Formula	Symmetry	Functional	Mean distance between the scandium site and the 4 closest atoms [Å]
ScHg₂AgSe₃S	Cm	DFT (r2SCAN)	2.550